With r2SCAN, we obtain for LaNiZn2 intermetallic (space group R3m) a L* of 79, an a* of 6, a CIELAB b* of 0.00 and a metric chroma C*_ab of 6.

Calculations on CaIn4Ga2 intermetallic (space group P4/nbm) with r2SCAN yield a L* of 86, an a* of 0.00, a CIELAB b* of -3 and a metric chroma C*_ab of 3.

Calculations on La2Pt4GeSb3 (space group P-4m2) with r2SCAN yield a L* of 75, an a* of -4, a CIELAB b* of 2 and a metric chroma C*_ab of 5.

Calculations on La4RuCl5 (lanthanum ruthenium chloride) (space group C2/m) with r2SCAN+rVV10 yield a L* of 55, an a* of 6, a CIELAB b* of -9 and a metric chroma C*_ab of 10.

With r2SCAN+rVV10, we obtain for La4GaSeS2 (space group P2/m) a L* of 63, an a* of 7, a CIELAB b* of 9 and a metric chroma C*_ab of 12.

Calculations on Pd2RhSn (space group P4/mmm) with r2SCAN yield a L* of 82, an a* of 1, a CIELAB b* of 0.00 and a metric chroma C*_ab of 2.

With r2SCAN, we obtain for Ti5NbSn2 (space group P-4m2) a L* of 79, an a* of 1, a CIELAB b* of 3 and a metric chroma C*_ab of 3.

Calculations on MnAl2 (space group Cmcm) with r2SCAN yield a L* of 80, an a* of 3, a CIELAB b* of 0.00 and a metric chroma C*_ab of 3.

Calculations on LaRuGa intermetallic (space group Pnma) with r2SCAN yield a L* of 81, an a* of 2, a CIELAB b* of 1 and a metric chroma C*_ab of 2.

Calculations on TiWP (titanium tungsten phosphide) (space group P-62m) with r2SCAN yield a L* of 81, an a* of -3, a CIELAB b* of 4 and a metric chroma C*_ab of 5.

Calculations on LaAg2SnSe4 (space group P2/m) with r2SCAN+rVV10 yield a L* of 60, an a* of 5, a CIELAB b* of -10 and a metric chroma C*_ab of 11.

Calculations on Ir2FeSi (iridium iron silicide) (space group P4/mmm) with r2SCAN yield a L* of 77, an a* of 0.00, a CIELAB b* of 1 and a metric chroma C*_ab of 1.